DFT results

Crystal, Space group, Method, Remark, ΔEf [eV per atom]
BeZnCd4Se6, Cm, PBEsol, -, -0.61
BaSrCa2O2Te2, P3m1, MACE-MPA-0 (machine-learned potential), -, -2.10
Mg2Cd2SSe3, P3m1, LDA, -, -0.89
Ga2S5, C2/m, LDA, -, -0.48
TiV2Ga3, Cmmm, r2SCAN+SOC, -, -0.36
SrPd2In, P63/mmc, LDA, -, -0.67
Y3GaO, Pm-3m, MACE-MPA-0 (machine-learned potential), -, -1.48
HfMoCN, Pmn2_1, HSE06, doubtful: it includes the strain energy of another functional's geometry, -0.51
Al4Se3O2, C2/m, HSE06, -, -1.31
CaMgSe2, R-3m, LDA, -, -1.68
Sn3As2Se5S, P1, r²SCAN, -, -0.24
Pb4CdSe5, I4/m, PBEsol, -, -0.52
SnZn3SSe3, P3m1, r²SCAN, -, -0.67
Zr2ZnAl, Pmmm, HSE06, doubtful: it includes the strain energy of another functional's geometry, -0.37
Zr2VTa, R-3m, PBEsol, not the ground state, 0.22
NbVC, P21/m, GAM, -, -0.11